Cs2LiScAs2 in Ibam, orthorhombic by r²SCAN+rVV10 → field gradient Vzz (As) 7.52 ×10²¹ V/m², field gradient's asymmetry (As) 0.30, quadrupole coupling size (As) 56.6 MHz, highest NQR line (As) 28.7 MHz
Y8Ge3CTe4 in R-3m, rhombohedral by r²SCAN+rVV10 → field gradient Vzz (Ge) 1.80 ×10²¹ V/m², field gradient's asymmetry (Ge) 0.69, quadrupole coupling size (Ge) 8.53 MHz, highest NQR line (Ge) 1.37 MHz, field gradient Vzz (C) 0.33 ×10²¹ V/m², field gradient's asymmetry (C) 0.00
PtCuGa2 in P-1, triclinic by DFT (r2SCAN) → field gradient Vzz (Cu) -3.82 ×10²¹ V/m², field gradient's asymmetry (Cu) 0.51, quadrupole coupling size (Cu) 20.3 MHz, highest NQR line (Cu) 10.6 MHz
Er3FeGe3 in Cmcm, orthorhombic by DFT (r2SCAN) → field gradient Vzz (Fe) 4.95 ×10²¹ V/m², field gradient's asymmetry (Fe) 0.51
Mn2Zn in Cmcm, orthorhombic by DFT (r2SCAN) → field gradient Vzz (Zn) 0.65 ×10²¹ V/m², field gradient's asymmetry (Zn) 0.16, quadrupole coupling size (Zn) 1.90 MHz, highest NQR line (Zn) 0.568 MHz
PdSeBr3 in C2/c, monoclinic by r²SCAN+rVV10 → field gradient Vzz (Se) -49.3 ×10²¹ V/m², field gradient's asymmetry (Se) 0.57
ordered NbSe0.5S1.5 in P3m1, trigonal by r²SCAN+rVV10 → field gradient Vzz (Se) -7.57 ×10²¹ V/m², field gradient's asymmetry (Se) 0.00
TlBaNbS4 in Pnma, orthorhombic by r²SCAN+rVV10 → field gradient Vzz (Tl) -3.61 ×10²¹ V/m², field gradient's asymmetry (Tl) 0.34, field gradient Vzz (Ba) 7.44 ×10²¹ V/m², field gradient's asymmetry (Ba) 1, quadrupole coupling size (Ba) 42.5 MHz, highest NQR line (Ba) 24.5 MHz